First-principles data

Crystal	Space group	System	Functional	Remark	Result
In<sub>5</sub>La<sub>3</sub>S<sub>12</sub>	Ia-3d	temp. 600 K	r2SCAN+rVV10	-	50% quantile of the κ<sub>L</sub>-weighted phonon frequency distribution for a 100 nm grain size 29 cm⁻¹; 90% quantile of the κ<sub>L</sub>-weighted phonon frequency distribution for a 100 nm grain size 102 cm⁻¹
CdLi<sub>2</sub>S<sub>4</sub>Sn	Pmn2<sub>1</sub>	-	r²SCAN	-	total (electronic + ionic) dielectric constant 7.5
AgGa<sub>5</sub>S<sub>4</sub>Se<sub>4</sub>	P-42m	-	r2SCAN + spin-orbit coupling	The undoped crystal's own electrons and holes change the coefficient by 10 μV/K or more up to 10¹⁸ per cm³ at 900 K, and the second set's often at heavier doping and lower temperature too. Those values hang on the gap, and on giving electrons and holes the same relaxation time. r2SCAN usually makes a gap too narrow. HSE06 gives these bands a gap of 1.49 eV	undoped thermopower S at 600 K with relaxation time inversely proportional to the DOS -757 μV/K; undoped thermopower S at 900 K with relaxation time inversely proportional to the DOS -498 μV/K
Al<sub>2</sub>Ca<sub>3</sub>Si<sub>2</sub>	Immm	mobile electrons	HSE06 + spin-orbit coupling	-	Seebeck coefficient α for a doping density of 1e+18/cm³ at room temperature 0 μV/K; Seebeck coefficient α for a doping density of 1e+19/cm³ at room temperature 0 μV/K; Seebeck coefficient α for a doping density of 1e+20/cm³ at room temperature 0 μV/K; Seebeck coefficient α for a doping density of 1e+21/cm³ at room temperature 2 μV/K